With PBE, we obtain for Ta2O5 (Cmmm, #65) (-0.8% axial strain in the [100] direction) a hole effective mass mh* harmonically averaged over directions of 2.123 m0.

With PBE, we obtain for orthorhombic MgGeN2 (Pna21) (-2.25% biaxial strain in the (001) plane, other dimensions held) a hole effective mass mh* harmonically averaged over directions of 0.657 m0, a strain energy Es of 15.35 meV atom⁻¹ and a ⟨σ∥⟩ (tension positive) of -9.286 GPa.

Calculations on NbAsO5 (P4/nmm) with BLYP (remark: doubtful) yield a hole effective mass mh* harmonically averaged over directions of 2.486 m0.

With PBE, we obtain for HfZr2TiO8 (Pm) (+3% biaxial strain in the (001) plane, other dimensions held) a hole effective mass mh* harmonically averaged over directions of 2.994 m0, a strain energy Es of 27.09 meV atom⁻¹ and a ⟨σ∥⟩ (tension positive) of 6.649 GPa.